At the PBEsol on r2SCAN geometries level, Ir(W) in W2C [P-31m] (element-rich limits at μ_i = μ_i(pure element) or where a vacancy formation energy reaches zero, other compounds neglected) (remark: not checked against measurements) shows a dissolution energy of Ir from bulk Ir (W-rich) of 1.22 eV and a dissolution energy of Ir from bulk Ir (C-rich) of 1.12 eV. At the RPBE on r2SCAN geometries level, Fe on Ta's site in Ta5N6 [P63/mcm] (the lowest of the inequivalent sites) (remark: not checked against measurements) shows a defect formation energy of dissolved Fe, chemical potentials fixed by bulk Fe and bulk Ta of 1.39 eV. At the rev-vdW-DF2 on r2SCAN+rVV10 geometries level, one triplet O2 molecule in amorphous SiO_x network with stoichiometry x = 1.75 (represented by Si40O70) (most stable site in a single supercell, center 3.26 Å from the nearest unperturbed host atom, shortest guest–host distance d(O–O) = 3.21 Å) (remark: not checked against measurements; the glass is a bond-switching model; the search can miss sites where the gas takes an electron or reacts) shows a solution energy E_sol (gas-phase reference, negative = bound) of -0.29 eV. At the DFT (r2SCAN) level, B(i) in NbAl3 [I4/mmm] (energetically preferred site, surrounded by 4 Al and 2 Nb, B chemical potential from rhombohedral α-B) (remark: not checked against measurements) shows a heat of solution without zero-point correction of 1.66 eV. At the optB86b-vdW on r2SCAN geometries level, Y(Ni) in NiSi2 [Fm-3m] (element-rich limits at μ_i = μ_i(pure element) or where a vacancy formation energy reaches zero, other compounds neglected) (remark: not checked against measurements) shows a dissolution energy of Y from bulk Y (Ni-rich) of 4.14 eV and a dissolution energy of Y from bulk Y (Si-rich) of 3.16 eV. According to RPBE on rescaled r2SCAN geometries, Br bound to the Al vacancy in PtAl2 [Fm-3m] (Br coordinated by 4 Pt and 6 Al, vacancy formation energy included, Br from HBr releasing H2, removed Al referenced to elemental Al) (remark: not checked against measurements) has a heat of solution without zero-point correction of 3.06 eV and an energy of dissolution (r2SCAN ZPVE included) of 3.06 eV. According to DFT (r2SCAN), interstitial Ar in TiSi [Pnma] (most stable site, Ar next to 3 Ti and 1 Si, host Si displaced off the lattice sites, Ar taken from Ar gas) (remark: not checked against measurements; the small cell strains the interstitial, raising its energy) has a heat of solution without zero-point correction of 10.34 eV and a ZPE-corrected solution energy of 10.40 eV. According to DFT (r2SCAN), an Ti atom dissolved interstitially in amorphous Ru50Zr50 (geometry-optimized from the largest cavities, site average) (remark: not checked against measurements; a learned potential made the glass) has a solution energy relative to bulk Ti of -0.09 eV. According to DFT (r2SCAN), an Ge atom dissolved interstitially in amorphous TaB2 (geometry-optimized from the largest cavities, site average) (remark: not checked against measurements; a learned potential made the glass) has a solution energy relative to bulk Ge of 1.95 eV. At the RPBE on rescaled r2SCAN geometries level, one fluorine atom captured by a single vacancy in Re [P63/mmc] (F coordination: 3 Re, incl. E_f(vacancy), F source: HF, H2 released) (remark: not checked against measurements) shows a heat of solution without zero-point correction of 4.70 eV and an energy of dissolution (r2SCAN ZPVE included) of 4.65 eV. At the DFT (r2SCAN) level, amorphous SiOₓ (x = 1.75) containing one interstitial Ni atom (charge state q = 0, lowest-energy site per supercell, averaged over supercells) (remark: not checked against measurements; the glass is a bond-switching model) shows a solution energy relative to bulk Ni of 2.11 eV and a solution energy relative to a free Ni atom of -2.48 eV. At the DD-PBE0 on r2SCAN geometries level, an In atom dissolved interstitially in amorphous Y2O3 (charge state q = 0, lowest-energy site per supercell, averaged over supercells) (remark: not checked against measurements; a learned potential made the glass) shows a solution energy relative to a free In atom of -0.22 eV. At the DFT (r2SCAN) level, K on Ir's site in IrO2 [P42/mnm] (rich limits set by the pure elements or spontaneous vacancies, ignoring other compounds) (remark: not checked against measurements) shows a dissolution energy of K from bulk K (Ir-rich) of 2.96 eV and a dissolution energy of K from bulk K (O-rich) of 0.10 eV. According to RPBE on rescaled r2SCAN geometries, one boron atom captured by a single vacancy in V [Im-3m] (B coordination: 14 V, incl. E_f(vacancy), B source: B2H6, H2 released) (remark: not checked against measurements; run without spin, though r2SCAN would give the crystal moments) has a heat of solution without zero-point correction of 0.60 eV and an energy of dissolution (r2SCAN ZPVE included) of 0.22 eV. According to DFT (r2SCAN), interstitial Ag in MoP [P-6m2] (remark: not checked against measurements) has a solution energy of Ag relative to bulk Ag of 7.49 eV. According to r2SCAN+rVV10 on r2SCAN geometries, amorphous silicon oxycarbide with 9% C and without H, containing one interstitial Ir atom (charge state q = 0, lowest-energy site per supercell, averaged over supercells) (remark: not checked against measurements; the glass is a bond-switching model; the glass settled further in some cells) has a solution energy relative to bulk Ir of 3.73 eV and a solution energy relative to a free Ir atom of -3.85 eV. According to PBEsol on rescaled r2SCAN geometries, B(i) in TaN [P-62m] (energetically preferred site, relative to α-B (rhombohedral)) (remark: not checked against measurements) has a heat of solution without zero-point correction of 3.31 eV. According to DFT (r2SCAN), Au(C) in Ti3SiC2 [P63/mmc] (remark: not checked against measurements) has a dissolution energy of Au with bulk Au and diamond as reference states of 5.77 eV. According to optB86b-vdW on r2SCAN geometries, K(Si) in Mo3Si [Pm-3n] (element-rich limits at μ_i = μ_i(pure element) or where a vacancy formation energy reaches zero, other compounds neglected) (remark: not checked against measurements) has a dissolution energy of K from bulk K (Mo-rich) of 7.25 eV and a dissolution energy of K from bulk K (Si-rich) of 8.48 eV. According to DFT (r2SCAN), an extra W atom in fluorosilicate glass (SiOF) with 7% F (charge 0, mean over cells' lowest sites) (remark: not checked against measurements; the glass is a bond-switching model) has a solution energy relative to bulk W of 6.05 eV and a solution energy relative to a free W atom of -1.88 eV. According to r2SCAN+rVV10 on r2SCAN geometries, an extra Mo atom in amorphous Na2Si2O5 (charge +2, Fermi level at mid-gap, mean over cells' lowest sites) (remark: not checked against measurements; a learned potential made the glass) has a solution energy relative to bulk Mo of 1.99 eV and a solution energy relative to a free Mo atom of -4.00 eV. According to DFT (r2SCAN), Fe(N) in Ta4N5 [I4/m] (most favorable crystallographically distinct site, rich conditions limited only by the pure elements or spontaneous vacancies, no other intermetallics or compounds included) (remark: not checked against measurements) has a dissolution energy of Fe from bulk Fe (Ta-rich) of 1.13 eV and a dissolution energy of Fe from bulk Fe (N-rich) of 2.69 eV. At the optB86b-vdW on r2SCAN geometries level, Fe on Co's site in CoSi2 [Fm-3m] (rich limits set by the pure elements or spontaneous vacancies, ignoring other compounds) (remark: not checked against measurements) shows a dissolution energy of Fe from bulk Fe (Co-rich) of 0.61 eV and a dissolution energy of Fe from bulk Fe (Si-rich) of -0.73 eV. According to optB86b-vdW on r2SCAN geometries, Cr(Ru) in Ru2Al3 [I4/mmm] (element-rich limits at μ_i = μ_i(pure element) or where a vacancy formation energy reaches zero, other compounds neglected) (remark: not checked against measurements) has a dissolution energy of Cr from bulk Cr (Ru-rich) of 1.54 eV and a dissolution energy of Cr from bulk Cr (Al-rich) of -0.13 eV.